{"compound": "Al5BNP3As2", "space_group": "Pm", "system": "+2% biaxial strain in the (100) plane, other dimensions held", "method": "HSE06", "mean NN distance [Å]": 2.144, "smallest first-neighbour distance of nitrogen [Å]": 1.567, "longest N bond length in the first coordination shell [Å]": 1.567}
{"compound": "Ba₆SSe₃Te₂", "space_group": "C2/m", "system": "(100) plane strained biaxially by -2.4%, remaining dimensions unchanged", "method": "HSE06", "mean NN distance [Å]": 3.247, "smallest first-neighbour distance of barium [Å]": 3.204, "longest Ba bond length in the first coordination shell [Å]": 3.459}
{"compound": "BaPdSiGe₂", "space_group": "I4mm", "system": "(001) plane strained biaxially by +2.25%, remaining dimensions unchanged", "method": "r2SCAN", "mean NN distance [Å]": 2.739, "smallest first-neighbour distance of germanium [Å]": 2.590, "longest Ge bond length in the first coordination shell [Å]": 2.719}
{"compound": "Ru₃PtNiAl₅", "space_group": "P4mm", "system": "+3% shear, axes [001] and [100]", "method": "r2SCAN", "mean NN distance [Å]": 2.530, "smallest first-neighbour distance of platinum [Å]": 2.629, "longest Pt bond length in the first coordination shell [Å]": 3.004}
{"compound": "TaBAsO", "space_group": "P4/nmm", "system": "on the lattice of VBAsO", "method": "r2SCAN", "mean NN distance [Å]": 2.337, "average of the 4 shortest interatomic distances from the Ta site [Å]": 2.176}
{"compound": "moissanite-6H (SiC)", "system": "+1.8% shear, axes [112̄0] and [11̄00]", "method": "HSE06", "mean NN distance [Å]": 1.875, "smallest first-neighbour distance of silicon [Å]": 1.874, "longest Si bond length in the first coordination shell [Å]": 1.889}
{"compound": "MoSi2-type Ti₂Pd", "space_group": "I4/mmm", "system": "+0.75% shear, axes [100] and [001]", "method": "r2SCAN", "mean NN distance [Å]": 2.726, "smallest first-neighbour distance of palladium [Å]": 2.726, "longest Pd bond length in the first coordination shell [Å]": 2.743}
{"compound": "MoSTe", "space_group": "R-3m", "system": "on the lattice of TiSTe", "method": "rev-vdW-DF2", "mean NN distance [Å]": 2.560, "average of the 3 shortest interatomic distances from the Mo site [Å]": 2.442}
{"compound": "AgGaTe₂", "space_group": "Amm2", "system": "uniaxial strain ∥ [010]: -2.4%, transverse dimensions constant", "method": "r2SCAN", "mean NN distance [Å]": 2.646, "smallest first-neighbour distance of gallium [Å]": 2.595, "longest Ga bond length in the first coordination shell [Å]": 2.862}
{"compound": "H₄MnAs₃NS₆", "space_group": "R3", "system": "(0001) plane strained biaxially by +2.25%, remaining dimensions unchanged", "method": "HSE06", "mean NN distance [Å]": 1.847, "smallest first-neighbour distance of arsenic [Å]": 2.181, "longest As bond length in the first coordination shell [Å]": 2.324}
{"compound": "MgHf₂B₆", "space_group": "P6/mmm", "system": "keeping the MgNb₂B₆ lattice", "method": "r2SCAN", "mean NN distance [Å]": 1.997, "average of the 12 shortest interatomic distances from the Hf site [Å]": 2.444}
{"compound": "TiMoSe₂Te₂", "space_group": "P3m1", "system": "(0001) plane strained biaxially by +2.4%, remaining dimensions unchanged", "method": "r2SCAN+rVV10", "mean NN distance [Å]": 2.641, "smallest first-neighbour distance of selenium [Å]": 2.556, "longest Se bond length in the first coordination shell [Å]": 2.591}
{"compound": "V₃Se₄", "space_group": "P1̄", "system": "uniaxial strain ∥ [100]: +2.25%, transverse dimensions constant", "method": "PBEsol", "mean NN distance [Å]": 2.467, "smallest first-neighbour distance of selenium [Å]": 2.418, "longest Se bond length in the first coordination shell [Å]": 2.736}
{"compound": "RbMnSb", "space_group": "P4/nmm", "system": "keeping the RbMnAs lattice", "method": "rev-vdW-DF2", "remark": "doubtful: this method may have relaxed the cell to another structure than the given one", "mean NN distance [Å]": 2.925, "average of the 4 shortest interatomic distances from the Sb site [Å]": 2.649}
{"compound": "InNbO4", "space_group": "P2/c", "system": "+2% biaxial strain in the (001) plane, other dimensions held", "method": "HSE06", "mean NN distance [Å]": 1.960, "smallest first-neighbour distance of oxygen [Å]": 1.886, "longest O bond length in the first coordination shell [Å]": 2.173}
{"compound": "Rb₂CdGeSe₄", "space_group": "I4̄", "system": "+3% shear, axes [100] and [001]", "method": "HSE06", "mean NN distance [Å]": 2.682, "smallest first-neighbour distance of cadmium [Å]": 2.658, "longest Cd bond length in the first coordination shell [Å]": 2.670}